Relaxed structures from a DFT study of Mo on Si's site at the Si core of the basal 90° Shockley partial in SiC (P63mc)

They can include metastable forms and reference structures, such as a clean host or a free molecule. Learned potentials proposed many of the starting structures, and made any amorphous part.

The defect in the dipole's cell (C448MoSi447, charge -2, net moment 2 μB), relaxed in r2SCAN:
896
Lattice="19.5304 -20.1947 -1.4829 17.7455 20.1947 1.5496 0 0 12.3107" pbc="T T T"
C 7.016 -2.982 -0.083
C 28.062 -2.632 -0.083
Si 5.339 -2.255 -0.098
C 19.121 -17.966 -0.012
Si 20.912 -17.343 -0.02
C 15.707 -15.411 0.008
C 20.993 -15.448 0
Si 17.473 -14.796 0.008
Si 22.782 -14.824 0.002
C 17.506 -12.903 0.022
C 22.819 -12.919 0.024
Si 15.738 -12.278 0.025
Si 21.044 -12.284 0.024
Si 26.391 -12.307 0.045
C 10.428 -10.422 0.028
C 15.736 -10.397 0.038
C 21.051 -10.39 0.039
C 26.399 -10.391 0.049
Si 13.961 -9.784 0.038
Si 19.271 -9.759 0.041
Si 24.617 -9.743 0.045
C 8.647 -7.958 0.006
Si 10.419 -7.363 0.038
C 31.819 -5.311 0.04
Si 6.937 -4.857 -0.031
Si 28.156 -4.566 0.022
C 33.775 -2.808 0.008
Si 32.007 -2.129 0.014
C 13.938 -7.903 0.052
C 19.244 -7.864 0.055
C 24.609 -7.831 0.054
C 29.972 -7.813 0.055
Si 15.692 -7.261 0.058
Si 21.017 -7.229 0.056
Si 26.392 -7.169 0.055
C 10.411 -5.512 0.061
C 15.638 -5.377 0.078
C 20.956 -5.34 0.069
C 26.365 -5.26 0.059
Si 12.136 -4.822 0.081
Si 17.385 -4.728 0.077
Si 22.727 -4.689 0.069
C 12.081 -2.936 0.126
C 17.266 -2.836 0.094
C 22.597 -2.801 0.08
Si 15.475 -2.219 0.111
Si 20.779 -2.185 0.084
Si 26.155 -2.059 0.054
C 15.243 -0.333 0.136
C 20.547 -0.304 0.092
C 25.774 -0.227 0.124
Si 18.754 0.322 0.099
Si 24.017 0.358 0.097
Si 10.319 -2.41 0.153
Si 13.422 0.279 0.188
C 9.896 -0.575 0.45
C 8.311 -0.56 1.102
Si 7.892 -2.394 1.442
C 2.944 -0.318 1.426
Si 4.766 0.293 1.373
C 4.946 2.185 1.437
Si 6.782 2.77 1.441
Si 18.259 -17.33 1.532
C 23.664 -15.469 1.537
C 18.34 -15.437 1.544
Si 14.837 -14.778 1.55
Si 20.117 -14.81 1.543
Si 7.767 -7.357 1.538
C 7.78 -5.499 1.522
C 4.446 -2.878 1.453
Si 2.723 -2.214 1.461
C 34.914 -0.286 1.536
C 29.768 -0.052 1.476
Si 36.704 0.335 1.529
Si 31.503 0.423 1.522
C 31.629 2.308 1.545
Si 33.385 2.897 1.546
C 6.825 4.679 1.496
Si 10.429 10.452 1.545
C 15.802 12.312 1.536
C 21.101 12.28 1.536
Si 17.586 12.933 1.532
Si 22.873 12.882 1.536
Si 12.243 12.988 1.535
C 17.651 14.824 1.515
C 22.912 14.76 1.514
Si 14.106 15.496 1.516
Si 19.44 15.451 1.507
C 19.569 17.348 1.479
Si 17.825 17.997 1.486
C 14.861 -12.892 1.562
C 20.156 -12.911 1.56
C 25.491 -12.942 1.577
Si 13.091 -12.279 1.563
Si 18.386 -12.282 1.564
Si 23.714 -12.291 1.568
C 13.088 -10.409 1.574
C 18.388 -10.393 1.578
C 23.724 -10.388 1.58
Si 11.312 -9.815 1.57
Si 16.612 -9.766 1.579
Si 21.94 -9.752 1.581
Si 27.291 -9.735 1.591
C 11.3 -7.95 1.578
C 16.584 -7.876 1.594
C 21.921 -7.851 1.593
C 27.294 -7.809 1.594
Si 13.051 -7.303 1.592
Si 18.347 -7.243 1.597
Si 23.7 -7.206 1.595
Si 29.077 -7.145 1.592
C 13.015 -5.427 1.616
C 18.286 -5.356 1.612
C 23.651 -5.313 1.605
C 29.086 -5.195 1.587
Si 9.542 -4.922 1.601
Si 14.747 -4.754 1.621
Si 20.045 -4.712 1.611
Si 25.432 -4.639 1.606
Si 30.939 -4.623 1.578
C 14.645 -2.86 1.649
C 19.917 -2.822 1.624
C 25.32 -2.749 1.619
C 31.116 -2.747 1.559
Si 18.115 -2.201 1.632
Si 23.466 -2.152 1.621
Si 34.69 -2.18 1.552
Mo 29.106 -2 1.573
C 17.901 -0.316 1.642
C 23.179 -0.281 1.637
Si 21.399 0.334 1.63
C 10.508 2.086 1.645
C 15.93 2.203 1.636
C 21.238 2.229 1.613
C 26.441 2.357 1.599
Si 12.301 2.772 1.64
Si 17.696 2.837 1.62
Si 22.987 2.866 1.607
Si 28.171 3.001 1.555
C 12.236 4.675 1.599
C 17.61 4.727 1.597
C 22.918 4.756 1.59
C 28.181 4.862 1.564
Si 8.629 5.293 1.56
Si 14.02 5.335 1.595
Si 19.379 5.362 1.59
Si 24.669 5.412 1.584
Si 29.949 5.441 1.563
C 8.638 7.225 1.554
C 13.991 7.243 1.574
C 19.337 7.257 1.574
C 24.643 7.291 1.574
C 29.955 7.317 1.573
Si 12.204 7.872 1.567
Si 17.559 7.88 1.572
Si 22.871 7.884 1.572
Si 28.179 7.909 1.573
C 12.206 9.784 1.551
C 17.551 9.771 1.555
C 22.857 9.761 1.559
Si 15.777 10.411 1.552
Si 21.091 10.392 1.554
Si 26.397 10.371 1.566
C 9.558 -3.09 1.664
Si 12.864 -2.261 1.673
Si 16.096 0.309 1.664
Si 26.662 0.473 1.679
C 12.571 -0.377 1.755
Si 10.704 0.186 1.888
Si 7.495 0.207 2.75
C 5.627 -0.36 2.883
Si 6.937 -4.857 3.046
C 7.016 -2.982 2.995
Si 5.339 -2.255 2.979
Si 2.086 0.322 2.976
Si 28.847 0.531 2.993
C 7.689 2.106 2.97
C 2.254 2.215 2.996
Si 4.063 2.828 2.985
Si 5.934 5.337 3.036
Si 22.074 15.419 3.045
C 16.917 17.364 3.032
C 19.12 -17.967 3.068
Si 20.911 -17.344 3.059
C 15.698 -15.422 3.086
C 20.993 -15.449 3.078
Si 17.467 -14.802 3.085
Si 22.782 -14.824 3.08
C 17.503 -12.907 3.099
C 22.819 -12.919 3.102
Si 15.737 -12.279 3.103
Si 21.044 -12.285 3.102
Si 26.391 -12.307 3.122
C 10.428 -10.422 3.106
C 15.736 -10.397 3.115
C 21.051 -10.39 3.117
C 26.399 -10.391 3.126
Si 13.961 -9.784 3.116
Si 19.271 -9.759 3.119
Si 24.617 -9.743 3.123
C 8.647 -7.958 3.083
C 13.938 -7.903 3.129
C 19.244 -7.864 3.133
C 24.608 -7.832 3.132
C 29.972 -7.814 3.131
Si 10.419 -7.363 3.116
Si 15.692 -7.261 3.136
Si 21.016 -7.229 3.134
Si 26.391 -7.171 3.135
C 10.411 -5.512 3.138
C 20.956 -5.341 3.147
C 26.362 -5.264 3.144
C 31.818 -5.31 3.119
Si 22.727 -4.689 3.148
C 33.775 -2.808 3.105
Si 32.007 -2.13 3.096
C 32.299 -0.25 3.074
Si 34.071 0.353 3.08
C 34.23 2.247 3.085
C 23.859 2.254 3.146
C 29.015 2.406 3.09
Si 9.545 2.696 3.137
Si 25.58 2.935 3.136
Si 30.773 2.937 3.086
C 9.529 4.63 3.116
C 14.932 4.712 3.139
C 20.271 4.736 3.132
C 25.548 4.813 3.121
C 30.82 4.819 3.1
Si 11.321 5.302 3.129
Si 16.708 5.354 3.132
Si 22.032 5.374 3.126
Si 27.303 5.45 3.106
C 11.311 7.225 3.108
C 16.67 7.253 3.113
C 21.994 7.263 3.113
C 27.294 7.319 3.11
Si 9.532 7.874 3.093
Si 14.885 7.877 3.11
Si 20.221 7.879 3.11
Si 25.521 7.9 3.111
C 9.537 9.796 3.083
C 14.882 9.775 3.093
C 20.208 9.765 3.095
C 25.511 9.766 3.105
Si 13.105 10.425 3.088
Si 18.44 10.403 3.091
Si 23.739 10.378 3.096
C 13.128 12.334 3.075
C 18.46 12.299 3.074
C 23.74 12.254 3.08
Si 20.236 12.916 3.071
Si 14.921 12.951 3.072
C 14.983 14.845 3.058
C 20.294 14.805 3.051
Si 16.784 15.468 3.051
C 15.638 -5.377 3.155
Si 12.136 -4.822 3.158
Si 17.385 -4.728 3.155
Si 28.152 -4.57 3.153
C 12.081 -2.936 3.203
C 17.266 -2.836 3.172
C 22.597 -2.801 3.161
C 28.05 -2.644 3.245
Si 10.319 -2.41 3.231
Si 15.474 -2.219 3.188
Si 20.779 -2.186 3.163
Si 26.159 -2.065 3.187
C 15.243 -0.334 3.214
C 20.548 -0.304 3.169
C 25.793 -0.226 3.217
Si 18.755 0.322 3.176
Si 24.026 0.358 3.179
C 13.24 2.172 3.191
C 18.595 2.215 3.16
Si 15.015 2.82 3.171
Si 20.353 2.848 3.15
Si 13.422 0.279 3.266
C 9.896 -0.575 3.528
C 8.311 -0.56 4.18
C 4.446 -2.878 4.531
Si 7.892 -2.394 4.52
Si 2.723 -2.214 4.539
C 2.945 -0.318 4.504
Si 4.767 0.293 4.451
C 4.947 2.185 4.515
Si 6.782 2.77 4.519
C 18.028 19.893 4.549
Si 18.253 -17.333 4.608
C 23.664 -15.469 4.615
C 18.337 -15.44 4.621
Si 14.834 -14.781 4.628
Si 20.115 -14.811 4.62
C 14.86 -12.895 4.639
C 20.155 -12.912 4.638
Si 13.091 -12.28 4.641
Si 18.384 -12.283 4.641
Si 23.714 -12.291 4.646
Si 11.312 -9.815 4.647
Si 7.767 -7.357 4.616
C 7.781 -5.499 4.6
C 31.01 -2.755 4.637
Si 34.692 -2.181 4.635
C 34.914 -0.288 4.619
C 29.673 -0.19 4.558
Si 36.703 0.335 4.61
Si 31.437 0.383 4.599
C 31.601 2.277 4.623
Si 33.368 2.881 4.624
Si 28.168 3.004 4.635
C 6.825 4.679 4.573
C 28.181 4.864 4.642
Si 8.629 5.293 4.637
Si 29.949 5.441 4.641
C 8.638 7.225 4.631
Si 12.204 7.872 4.645
Si 17.559 7.88 4.649
Si 22.871 7.884 4.649
C 12.206 9.784 4.629
C 17.551 9.771 4.633
C 22.857 9.761 4.637
Si 15.777 10.411 4.629
Si 21.091 10.392 4.631
Si 26.397 10.371 4.643
Si 10.429 10.451 4.621
C 15.802 12.312 4.613
C 21.101 12.28 4.613
Si 17.586 12.933 4.61
Si 22.873 12.882 4.614
Si 12.243 12.988 4.612
C 17.651 14.824 4.593
C 22.912 14.76 4.592
Si 14.106 15.495 4.596
Si 19.44 15.451 4.585
C 19.569 17.348 4.558
Si 17.825 17.997 4.566
C 25.491 -12.942 4.655
C 13.088 -10.409 4.651
C 18.388 -10.394 4.655
C 23.724 -10.388 4.659
Si 16.611 -9.767 4.657
Si 21.94 -9.752 4.659
Si 27.291 -9.737 4.669
C 11.3 -7.95 4.655
C 16.583 -7.876 4.672
C 21.921 -7.852 4.671
C 27.294 -7.814 4.672
Si 13.051 -7.303 4.67
Si 18.347 -7.243 4.674
Si 23.7 -7.206 4.673
Si 29.08 -7.159 4.673
C 13.015 -5.427 4.693
C 18.285 -5.356 4.69
C 23.649 -5.314 4.685
C 29.094 -5.237 4.671
Si 9.542 -4.922 4.678
Si 14.747 -4.754 4.699
Si 20.045 -4.712 4.689
Si 25.428 -4.638 4.688
Si 30.927 -4.649 4.654
C 9.558 -3.09 4.741
C 14.644 -2.86 4.726
C 19.917 -2.822 4.701
C 25.299 -2.752 4.716
Si 18.115 -2.201 4.71
Si 23.458 -2.152 4.706
Si 29.205 -2.03 4.658
C 17.901 -0.316 4.719
C 23.177 -0.28 4.714
Si 16.096 0.309 4.742
Si 21.398 0.335 4.707
C 10.509 2.086 4.723
C 15.93 2.203 4.713
C 21.238 2.229 4.69
C 26.431 2.377 4.68
Si 12.301 2.772 4.718
Si 17.696 2.837 4.697
Si 22.987 2.866 4.683
C 12.236 4.675 4.676
C 17.61 4.727 4.674
C 22.918 4.756 4.667
Si 14.02 5.335 4.673
Si 19.379 5.362 4.668
Si 24.669 5.412 4.66
C 13.991 7.243 4.651
C 19.338 7.257 4.651
C 24.643 7.29 4.651
C 29.955 7.317 4.65
Si 28.179 7.91 4.65
Si 12.864 -2.261 4.751
C 12.571 -0.377 4.833
Si 26.641 0.509 4.785
Si 10.704 0.186 4.965
Si 7.496 0.207 5.828
C 5.628 -0.36 5.96
C 7.689 2.106 6.048
C 19.117 -17.968 6.144
Si 20.91 -17.345 6.135
Si 6.937 -4.857 6.124
C 7.016 -2.983 6.073
Si 5.34 -2.255 6.057
C 32.269 -0.26 6.145
Si 2.086 0.322 6.054
Si 28.805 0.53 6.075
C 2.254 2.214 6.074
Si 4.063 2.828 6.063
Si 5.934 5.337 6.114
Si 20.236 12.916 6.149
C 14.984 14.842 6.137
C 20.295 14.805 6.128
Si 22.074 15.419 6.123
Si 16.785 15.467 6.13
C 16.918 17.363 6.113
C 15.697 -15.424 6.164
C 20.992 -15.45 6.155
Si 17.466 -14.803 6.163
Si 22.781 -14.825 6.157
C 17.503 -12.908 6.177
C 22.818 -12.919 6.18
Si 15.736 -12.28 6.18
Si 21.043 -12.285 6.18
Si 26.391 -12.307 6.2
C 10.428 -10.422 6.183
C 15.736 -10.398 6.193
C 21.051 -10.39 6.194
C 26.399 -10.392 6.204
Si 13.961 -9.784 6.193
Si 19.27 -9.76 6.196
Si 24.619 -9.741 6.2
C 8.647 -7.958 6.161
C 13.938 -7.903 6.207
C 19.244 -7.864 6.211
C 24.612 -7.827 6.21
C 29.974 -7.822 6.211
Si 10.419 -7.363 6.194
Si 15.692 -7.261 6.213
Si 21.016 -7.229 6.212
Si 26.398 -7.165 6.212
C 10.411 -5.512 6.216
C 15.637 -5.377 6.233
C 20.955 -5.34 6.225
C 31.817 -5.314 6.196
C 26.378 -5.25 6.218
Si 12.136 -4.822 6.236
Si 17.385 -4.728 6.233
Si 22.725 -4.688 6.226
Si 28.178 -4.555 6.206
C 17.265 -2.836 6.249
C 22.592 -2.801 6.241
C 33.752 -2.809 6.173
C 28.168 -2.588 6.209
Si 20.776 -2.185 6.242
Si 26.195 -2.056 6.24
Si 31.976 -2.141 6.172
C 20.546 -0.304 6.246
Si 34.053 0.349 6.153
C 18.595 2.216 6.238
C 34.22 2.242 6.162
C 23.856 2.255 6.225
C 29.013 2.395 6.164
Si 9.545 2.695 6.215
Si 15.015 2.82 6.248
Si 20.352 2.848 6.228
Si 25.573 2.945 6.217
Si 30.767 2.932 6.165
C 9.529 4.63 6.194
C 14.932 4.712 6.216
C 20.271 4.737 6.209
C 25.545 4.82 6.201
C 30.818 4.814 6.177
Si 11.321 5.302 6.206
Si 16.708 5.354 6.21
Si 22.032 5.374 6.204
Si 27.302 5.451 6.185
C 11.311 7.225 6.185
C 16.67 7.253 6.191
C 21.994 7.263 6.19
C 27.294 7.319 6.188
Si 9.532 7.874 6.171
Si 14.885 7.876 6.188
Si 20.221 7.879 6.188
Si 25.52 7.899 6.189
C 9.537 9.795 6.16
C 14.882 9.775 6.171
C 20.208 9.765 6.173
C 25.511 9.766 6.183
Si 13.105 10.424 6.166
Si 18.44 10.403 6.169
Si 23.739 10.378 6.174
C 13.128 12.333 6.153
C 18.46 12.298 6.151
C 23.74 12.254 6.157
Si 14.922 12.95 6.15
C 12.081 -2.936 6.281
Si 10.32 -2.41 6.309
Si 15.474 -2.219 6.266
C 15.243 -0.333 6.291
C 25.779 -0.225 6.295
Si 13.422 0.279 6.343
Si 18.754 0.322 6.253
Si 24.018 0.358 6.258
C 13.24 2.172 6.268
C 9.896 -0.575 6.605
C 8.311 -0.56 7.258
Si 4.768 0.293 7.529
C 4.447 -2.878 7.608
Si 7.892 -2.394 7.598
Si 2.724 -2.214 7.616
C 2.946 -0.318 7.581
C 29.658 -0.183 7.64
C 4.947 2.185 7.592
Si 6.783 2.77 7.597
C 19.569 17.348 7.636
Si 17.825 17.996 7.645
C 18.028 19.892 7.627
Si 18.253 -17.333 7.685
C 23.664 -15.469 7.692
C 18.337 -15.44 7.699
Si 14.834 -14.782 7.705
Si 20.115 -14.811 7.698
C 14.86 -12.895 7.717
C 20.155 -12.912 7.715
C 25.491 -12.942 7.732
Si 13.091 -12.28 7.719
Si 18.384 -12.283 7.718
Si 23.715 -12.29 7.723
C 13.087 -10.409 7.729
C 18.388 -10.394 7.732
C 23.725 -10.386 7.736
Si 11.312 -9.815 7.725
Si 16.611 -9.767 7.734
Si 21.941 -9.752 7.736
Si 27.291 -9.737 7.746
C 11.3 -7.95 7.733
C 16.583 -7.877 7.749
C 21.923 -7.85 7.748
C 27.295 -7.813 7.749
Si 7.767 -7.357 7.694
Si 13.051 -7.303 7.748
Si 29.08 -7.157 7.747
C 7.781 -5.499 7.677
C 29.093 -5.229 7.742
Si 30.927 -4.648 7.734
C 31.01 -2.755 7.718
Si 34.68 -2.182 7.708
Si 29.21 -2.021 7.712
C 34.905 -0.29 7.691
Si 36.698 0.333 7.685
Si 31.424 0.382 7.678
C 31.598 2.276 7.701
Si 33.364 2.879 7.702
Si 28.166 2.999 7.712
C 6.825 4.679 7.651
C 22.917 4.757 7.745
C 28.18 4.861 7.719
Si 8.629 5.293 7.715
Si 19.379 5.362 7.746
Si 24.668 5.415 7.739
Si 29.948 5.439 7.718
C 8.638 7.224 7.709
C 13.991 7.242 7.729
C 19.338 7.257 7.729
C 24.642 7.292 7.729
C 29.955 7.315 7.728
Si 12.205 7.871 7.722
Si 17.559 7.879 7.727
Si 22.871 7.885 7.727
Si 28.179 7.91 7.728
C 12.207 9.782 7.706
C 17.551 9.771 7.711
C 22.856 9.761 7.715
Si 10.43 10.447 7.7
Si 15.777 10.41 7.707
Si 21.091 10.392 7.709
Si 26.397 10.37 7.721
C 15.803 12.311 7.691
C 21.102 12.28 7.691
Si 17.587 12.932 7.688
Si 22.873 12.882 7.691
Si 12.243 12.984 7.69
C 17.652 14.824 7.671
C 22.912 14.76 7.669
Si 14.104 15.491 7.672
Si 19.441 15.451 7.663
Si 18.346 -7.243 7.752
Si 23.703 -7.203 7.75
C 13.015 -5.427 7.771
C 18.284 -5.356 7.768
C 23.655 -5.31 7.76
Si 9.542 -4.922 7.756
Si 14.747 -4.754 7.776
Si 20.043 -4.712 7.767
Si 25.437 -4.634 7.761
C 9.558 -3.09 7.819
C 14.644 -2.86 7.804
C 19.913 -2.822 7.779
C 25.329 -2.747 7.774
Si 12.864 -2.261 7.829
Si 18.113 -2.201 7.787
Si 23.467 -2.149 7.776
C 17.9 -0.316 7.797
C 23.171 -0.28 7.791
Si 16.096 0.309 7.819
Si 21.395 0.335 7.784
C 10.509 2.086 7.801
C 15.93 2.203 7.791
C 21.237 2.229 7.768
C 26.427 2.378 7.757
Si 12.302 2.772 7.796
Si 17.696 2.837 7.775
Si 22.985 2.867 7.762
C 12.236 4.675 7.754
C 17.61 4.727 7.752
Si 14.02 5.335 7.75
C 12.571 -0.377 7.91
Si 26.632 0.507 7.856
Si 10.704 0.186 8.043
Si 7.496 0.207 8.906
C 5.628 -0.36 9.038
Si 5.34 -2.255 9.135
Si 2.086 0.321 9.13
C 7.689 2.106 9.125
Si 4.063 2.828 9.14
C 19.121 -17.967 9.22
Si 20.911 -17.344 9.212
C 15.698 -15.422 9.242
C 20.993 -15.449 9.232
Si 17.467 -14.802 9.241
Si 22.782 -14.824 9.235
C 8.647 -7.958 9.239
Si 6.937 -4.857 9.202
C 7.016 -2.983 9.15
C 32.269 -0.259 9.22
Si 34.052 0.349 9.229
Si 28.795 0.53 9.17
C 2.254 2.214 9.15
C 34.22 2.242 9.238
C 29.011 2.396 9.242
Si 30.765 2.932 9.243
Si 5.934 5.337 9.191
Si 9.532 7.873 9.249
C 9.537 9.793 9.238
C 14.883 9.774 9.248
Si 13.105 10.423 9.244
Si 18.44 10.402 9.246
C 13.129 12.332 9.231
C 18.46 12.298 9.229
C 23.74 12.254 9.235
Si 14.922 12.949 9.228
Si 20.237 12.915 9.226
C 14.983 14.842 9.213
C 20.295 14.805 9.206
Si 22.075 15.419 9.2
Si 16.784 15.467 9.207
C 16.91 17.364 9.187
C 17.503 -12.907 9.255
C 22.819 -12.919 9.257
Si 15.737 -12.279 9.258
Si 21.044 -12.284 9.257
Si 26.391 -12.307 9.278
C 10.428 -10.422 9.261
C 15.736 -10.397 9.27
C 21.051 -10.39 9.271
C 26.399 -10.392 9.282
Si 13.961 -9.784 9.271
Si 19.271 -9.759 9.274
Si 24.619 -9.741 9.278
C 13.938 -7.903 9.285
C 19.245 -7.864 9.288
C 24.613 -7.827 9.287
C 29.974 -7.821 9.286
Si 10.419 -7.363 9.271
Si 15.692 -7.261 9.291
Si 21.017 -7.229 9.289
Si 26.398 -7.164 9.289
C 10.411 -5.512 9.294
C 15.637 -5.377 9.311
C 20.956 -5.34 9.302
C 31.818 -5.313 9.274
C 26.379 -5.249 9.295
Si 12.136 -4.822 9.314
Si 17.385 -4.728 9.31
Si 22.726 -4.688 9.301
Si 28.179 -4.553 9.277
C 17.265 -2.836 9.327
C 22.592 -2.801 9.309
C 33.752 -2.809 9.251
C 28.168 -2.586 9.252
Si 15.474 -2.219 9.344
Si 20.775 -2.185 9.315
Si 26.194 -2.054 9.31
Si 31.977 -2.14 9.25
C 20.544 -0.304 9.324
Si 18.753 0.322 9.331
Si 24.014 0.358 9.334
C 13.24 2.172 9.346
C 18.594 2.216 9.316
C 23.855 2.255 9.303
Si 9.545 2.695 9.293
Si 15.015 2.819 9.326
Si 20.352 2.848 9.306
Si 25.572 2.946 9.295
C 9.529 4.63 9.272
C 14.932 4.712 9.294
C 20.271 4.737 9.287
C 25.545 4.82 9.279
C 30.817 4.814 9.255
Si 11.321 5.301 9.284
Si 16.709 5.354 9.287
Si 22.032 5.374 9.282
Si 27.302 5.452 9.261
C 11.311 7.224 9.263
C 16.67 7.253 9.268
C 21.994 7.264 9.268
C 27.294 7.32 9.265
Si 14.885 7.876 9.265
Si 20.221 7.879 9.266
Si 25.52 7.9 9.267
C 20.208 9.765 9.251
C 25.51 9.766 9.261
Si 23.739 10.378 9.252
C 12.081 -2.936 9.359
Si 10.319 -2.41 9.386
C 15.243 -0.333 9.369
C 25.769 -0.226 9.367
Si 13.422 0.279 9.421
C 9.896 -0.575 9.683
C 8.311 -0.56 10.335
Si 4.767 0.293 10.606
C 4.446 -2.878 10.686
Si 7.892 -2.394 10.676
Si 2.723 -2.214 10.693
C 2.945 -0.318 10.658
C 29.669 -0.183 10.721
C 4.947 2.185 10.67
Si 6.782 2.77 10.674
C 6.825 4.679 10.728
C 17.652 14.824 10.747
C 22.912 14.76 10.747
Si 19.441 15.451 10.74
C 19.569 17.348 10.711
Si 17.825 17.996 10.718
C 18.029 19.892 10.701
Si 18.259 -17.33 10.762
C 23.664 -15.469 10.769
C 18.34 -15.437 10.776
Si 14.837 -14.778 10.783
Si 20.117 -14.81 10.775
C 14.861 -12.892 10.795
C 20.156 -12.911 10.793
C 25.491 -12.941 10.81
Si 13.091 -12.279 10.796
Si 18.386 -12.282 10.795
Si 23.715 -12.291 10.801
C 13.087 -10.409 10.807
C 18.388 -10.393 10.81
C 23.725 -10.387 10.813
Si 11.312 -9.815 10.803
Si 16.612 -9.766 10.812
Si 21.94 -9.752 10.813
Si 27.291 -9.737 10.823
C 11.3 -7.95 10.811
C 16.584 -7.876 10.827
C 21.921 -7.851 10.826
C 27.294 -7.813 10.826
Si 7.767 -7.357 10.772
Si 13.051 -7.303 10.825
Si 18.347 -7.243 10.829
Si 23.7 -7.205 10.828
Si 29.08 -7.158 10.822
C 7.781 -5.499 10.755
C 13.015 -5.427 10.849
C 18.285 -5.356 10.845
C 23.65 -5.313 10.837
C 29.094 -5.234 10.813
Si 9.542 -4.922 10.834
Si 20.045 -4.712 10.844
Si 25.429 -4.637 10.834
Si 30.928 -4.647 10.813
C 25.3 -2.751 10.834
C 31.012 -2.753 10.799
Si 23.457 -2.151 10.846
Si 34.692 -2.181 10.78
Si 29.21 -2.021 10.767
C 34.915 -0.288 10.762
Si 36.704 0.335 10.759
Si 31.435 0.384 10.759
C 21.237 2.229 10.846
C 31.601 2.278 10.778
C 26.429 2.378 10.832
Si 22.986 2.867 10.84
Si 33.367 2.881 10.78
Si 28.165 3.005 10.787
C 12.236 4.675 10.832
C 17.61 4.727 10.83
C 22.917 4.756 10.823
C 28.18 4.865 10.795
Si 8.629 5.293 10.793
Si 14.02 5.335 10.828
Si 19.379 5.362 10.824
Si 24.669 5.413 10.818
Si 29.948 5.441 10.796
C 8.638 7.224 10.787
C 13.991 7.242 10.807
C 19.338 7.257 10.807
C 24.643 7.291 10.808
C 29.955 7.317 10.805
Si 12.205 7.871 10.8
Si 17.559 7.879 10.805
Si 22.871 7.885 10.805
Si 28.179 7.909 10.805
C 12.207 9.782 10.784
C 17.551 9.771 10.788
C 22.857 9.761 10.793
Si 10.43 10.448 10.777
Si 15.777 10.41 10.785
Si 21.091 10.392 10.787
Si 26.397 10.371 10.799
C 15.803 12.31 10.769
C 21.102 12.28 10.769
Si 17.587 12.932 10.765
Si 22.873 12.882 10.769
Si 12.243 12.984 10.768
Si 14.104 15.491 10.75
Si 14.747 -4.754 10.854
C 9.558 -3.09 10.897
C 14.644 -2.86 10.882
C 19.917 -2.821 10.856
Si 12.864 -2.261 10.907
Si 18.115 -2.201 10.865
C 17.901 -0.316 10.875
C 23.169 -0.28 10.868
Si 16.096 0.309 10.897
Si 21.394 0.335 10.862
Si 26.64 0.504 10.914
C 10.509 2.086 10.878
C 15.93 2.203 10.869
Si 12.302 2.772 10.873
Si 17.696 2.837 10.853
C 12.571 -0.377 10.988
Si 10.704 0.186 11.121
Si 7.495 0.207 11.983
C 5.627 -0.36 12.116
Si 2.086 0.322 12.208
C 7.689 2.106 12.203
C 2.254 2.215 12.228
Si 4.063 2.828 12.217
C 32.301 -0.25 12.29
Si 34.072 0.353 12.302
Si 28.829 0.538 12.254
C 34.23 2.247 12.315
C 29.015 2.411 12.314
Si 30.772 2.938 12.32
C 9.529 4.63 12.349
C 30.82 4.819 12.332
Si 5.934 5.337 12.269
Si 27.303 5.45 12.34
C 11.311 7.225 12.341
C 16.67 7.253 12.346
C 21.994 7.263 12.346
C 27.294 7.319 12.343
Si 9.532 7.874 12.327
Si 14.885 7.876 12.343
Si 20.221 7.879 12.343
Si 25.521 7.9 12.345
C 9.537 9.795 12.316
C 14.882 9.775 12.326
C 20.208 9.765 12.328
C 25.511 9.766 12.338
Si 13.105 10.424 12.321
Si 18.44 10.403 12.324
Si 23.739 10.378 12.33
C 13.129 12.333 12.309
C 18.46 12.298 12.307
C 23.74 12.254 12.313
Si 14.922 12.95 12.305
Si 20.236 12.916 12.304
C 14.984 14.842 12.29
C 20.295 14.805 12.283
Si 22.074 15.419 12.278
Si 16.785 15.467 12.283
C 16.918 17.363 12.261
C 13.24 2.172 12.424
C 18.595 2.216 12.394
C 23.856 2.255 12.38
Si 9.545 2.695 12.37
Si 15.015 2.82 12.404
Si 20.352 2.848 12.384
Si 25.578 2.937 12.373
C 14.932 4.712 12.372
C 20.271 4.737 12.365
C 25.547 4.815 12.358
Si 11.321 5.302 12.362
Si 16.708 5.354 12.365
Si 22.032 5.374 12.36
C 18.028 19.893 13.779
